First-principles data

crystal  space group  system  theory  remark  result
spinel Cu2GeO4  #141  (112) facet, half a layer of O termination above half a layer of Cu, half a layer of O and O  DFT (r2SCAN)  -  specific surface energy 1.23 J/m2
Sr6Y2Ga4O15  C2  Li on Sr's site, site 2a at 0 0 0  r2SCAN with HSE06 band edges  further charges may be stable  ZPL (e⁻ capture at q = 0) 3.90 eV; relaxation energy for electron capture in charge state 0 1.37 eV; average vibrational quantum for electron capture by a centre of charge 0 45 meV; classical NMP barrier (e⁻ capture, initial charge state 0) 1.16 eV; PL peak position for radiative electron capture by the 0 charge state 2.53 eV; photoluminescence linewidth at room temperature for recombination of a conduction-band electron with the defect in charge state 0 0.70 eV
GaAl3N4  #8  (10-1) facet, Al2N2 termination above GaAlN2, from the bulk band edges  DFT (r2SCAN)  -  ionization energy 6.09 eV
Ba5P5I3  #12  (20-1) facet, 2 I termination above I  r2SCAN+rVV10  -  direction-averaged surface stress (tensile positive) 0.1 N/m
beta-Si3N4  -  B_Si–C_Si center  hybrid DFT (HSE06)  -  binding energy (positive = bound) for (B_Si–C_Si)^+ from B_Si^0 + C_Si^+ 0.70 eV; binding energy (positive = bound) for (B_Si–C_Si)^0 from B_Si^0 + C_Si^0 0.55 eV; binding energy (positive = bound) for (B_Si–C_Si)^- from B_Si^- + C_Si^0 -0.06 eV; binding energy (positive = bound) for (B_Si–C_Si)^2- from B_Si^- + C_Si^- -0.17 eV; binding energy (positive = bound) for (B_Si–C_Si)^3- from B_Si^- + C_Si^2- -0.77 eV
B1 CaS  -  F_S  hybrid DFT (HSE06)  -  charge-state transition level (+/0) referenced to the VBM 3.37 eV; donor ionization energy (+/0) 0.05 eV
pyrochlore La2Hf2O7  Fd-3m  (110) surface, ending in half a plane of LaHf over 2 O, from the bulk band edges  hybrid DFT (HSE06)  -  electron affinity χ -1.00 eV
Cs3Bi2Br9  #164  Zr_Bi  r2SCAN+rVV10 with HSE06 band edges  further charges may be stable  unpaired-spin count for q = +1 0.00; unpaired-spin count for q = 0 1
zinc-blende ZnSe  -  Ga–vacancy pair moving on the Zn sublattice, q=-1  hybrid DFT (HSE06)  -  Em (3D) 1.69 eV; energy of the highest-lying transition state in which the impurity atom moves 1.69 eV
Sr3Ag2Al7  #166  (0001) facet, Al termination above Sr and, on the other side, Sr termination above 3 Al  DFT (r2SCAN)  -  mean specific surface energy 0.84 J/m2; mean direction-averaged surface stress (tensile positive) 1.5 N/m
w-AlN  -  Ga_Al–Si_Al center  hybrid DFT (HSE06)  shallow levels aren't counted  most positive stable net charge 1 e; most negative stable charge state -1 e
K2ThSeS2  #12  Y_Th  hybrid DFT (HSE06)  -  charge-state transition level (+/-) referenced to the VBM 1.00 eV; charge-state transition level (+/-) under the CBM 2.66 eV
tetragonal perovskite SrHfO3  -  V_Sr  hybrid DFT (HSE06)  The perfect crystal gains by a distortion that a defect or a carrier set off in another calculation, so it is probably unstable at 0 K, and these numbers are for the undistorted form  acceptor ionization energy (0/-) 0.64 eV; charge-state transition level (0/-) under the CBM 5.08 eV; charge-state transition level (-/2-) referenced to the VBM 0.73 eV; charge-state transition level (-/2-) under the CBM 4.99 eV
In3GaO6  #206  -  DFT (r2SCAN)  -  volume 12.3 A^3/atom
theta-Al2O3  -  Si_Al–V_Al center  DFT (r2SCAN)  the host may rearrange around Si_Al–v_Al(-1)  charge-state transition level (-/2-) referenced to the VBM 1.11 eV
Cs2Al2O(PO4)2  P-1  (001) surface, ending in O over Cs  DFT (r2SCAN)  -  specific surface energy 0.29 J/m2
4H-SiC  P63mc  vanadium (V, which isn't a vacancy) on Si's site next to a vacancy of Si  hybrid DFT (HSE06)  V_Si–v_Si(0) can rearrange into a lower defect; V_Si–v_Si can rearrange into a lower defect  acceptor ionization energy (0/-) 1.55 eV; charge-state transition level (0/-) under the CBM 1.59 eV
V0.722Cr0.278Si2  P6222  random alloy  DFT (r2SCAN)  -  E_mix 9.2 meV/atom; Ω (regular solution model) 0.138 eV per shared site; net magnetic spin moment μ_spin 0.04 μB per atom; mass per unit volume 4.85 g/cm3; deviation from Vegard's law, (V − V_Vegard)/V_Vegard 0.2 %
Sc2MgZr  #123  (001) facet, Mg termination above Sc and, on the other side, Sc termination above Zr  DFT (r2SCAN)  -  mean specific surface energy 1.01 J/m2; mean direction-averaged surface stress (tensile positive) 0.6 N/m
YMn3Al4O12  Im-3  neutral Y vacancy, Y-rich  r2SCAN+U  -  E_f 13.29 eV
Pd(NO3)2  #14  (100) facet, half a layer of O termination above O, from the bulk band edges  r2SCAN+rVV10  -  electron affinity χ 5.42 eV
galena (PbS)  #225  H_i, in the growth that favours it most  r2SCAN+rVV10 with HSE06 band edges  -  formation energy at the VBM for charge state +1 1.17 eV; formation energy at the VBM for charge state -1 2.55 eV
monoclinic HfO2  #14  Nb_Hf–V_Hf center  hybrid DFT (HSE06)  Nb_Hf–v_Hf can rearrange into a lower defect; v_Hf(-4) may not be converged  binding energy (positive = bound) for Fermi level in the middle of the gap 1.41 eV
ZrV0.75Mn0.25P  Pnma  random alloy  DFT (r2SCAN)  -  volume 15.3 A^3/atom